Computed values

CuGePS (Pca2_1, no. 29); r2SCAN; density 4.42 g cm⁻³; formation energy with respect to competing phases 6 meV per atom; cohesive energy per atom 3.82 eV per atom
Sb3O4F7 (P2_1/m, no. 11); r²SCAN+rVV10; density 5.26 g cm⁻³; formation energy with respect to competing phases 21 meV per atom; cohesive energy per atom 3.90 eV per atom
HfTiNbSnB5 (P-6m2); r2SCAN; density 8.07 g cm⁻³; cohesive energy per atom 6.58 eV per atom; density of states at the Fermi level 0.219 per eV per atom
Ca2WTeO8 (Pnc2); r2SCAN; density 5.24 g cm⁻³; formation energy with respect to competing phases 14 meV per atom; cohesive energy per atom 5.50 eV per atom
Sn3Ce4 (I-43d, no. 220); r²SCAN+rVV10; density 6.77 g cm⁻³; cohesive energy per atom 4.75 eV per atom; density of states at the Fermi level 0.06 per eV per atom
AlScTeO6 (P4_2nm, no. 102); r²SCAN+rVV10; density 5.13 g cm⁻³; formation energy with respect to competing phases 48 meV per atom; cohesive energy per atom 5.62 eV per atom
ordered Cd0.5Zn0.5I2 (P-3m1, no. 164); r²SCAN+rVV10; density 5.24 g cm⁻³; formation energy with respect to competing phases 91 meV per atom; cohesive energy per atom 2.07 eV per atom
ReTa2B2 (Pmmn, no. 59); PBEsol; density 16.05 g cm⁻³; formation energy with respect to competing phases 73 meV per atom; density of states at the Fermi level 0.40 per eV per atom
Os3Zr3SiP2 (P-62m, no. 189); PBEsol; density 11.30 g cm⁻³; density of states at the Fermi level 0.48 per eV per atom
CoLa8Te7 (Fm-3m, no. 225); r²SCAN+rVV10; density 6.43 g cm⁻³; formation energy with respect to competing phases 19 meV per atom; cohesive energy per atom 5.12 eV per atom; density of states at the Fermi level 0.46 per eV per atom
Sc2SiAs (I41/amd); r2SCAN; density 4.11 g cm⁻³; formation energy with respect to competing phases 44 meV per atom; cohesive energy per atom 5.09 eV per atom; density of states at the Fermi level 0.44 per eV per atom
LiOH·H2O (Ama2, no. 40); r²SCAN+rVV10; density 1.58 g cm⁻³; formation energy with respect to competing phases 13 meV per atom; cohesive energy per atom 3.76 eV per atom [expt.: LiOH(H2O) (monoclinic, C2/m): density 1.51 g/cm³]
ordered NaCuMg0.5Zn0.5Te2 (Pm, no. 6); r2SCAN; density 4.85 g cm⁻³; formation energy with respect to competing phases 37 meV per atom; cohesive energy per atom 2.88 eV per atom
InLi3O3 (R-3, no. 148); r²SCAN+rVV10; density 4.38 g cm⁻³; formation energy with respect to competing phases 22 meV per atom; cohesive energy per atom 4.27 eV per atom [expt.: InLi3O3 (P-3c1): density 4.4 g/cm³ (single crystal, X-ray density, X-ray diffraction)]
Nb2FeNiSi2 (Pmc21); r2SCAN; density 7.29 g cm⁻³; formation energy with respect to competing phases 9 meV per atom; cohesive energy per atom 5.90 eV per atom; density of states at the Fermi level 0.29 per eV per atom
Al2PdO4H (P6_3/mmc, no. 194); r2SCAN; density 5.20 g cm⁻³; formation energy with respect to competing phases 20 meV per atom; cohesive energy per atom 5.46 eV per atom; density of states at the Fermi level 0.06 per eV per atom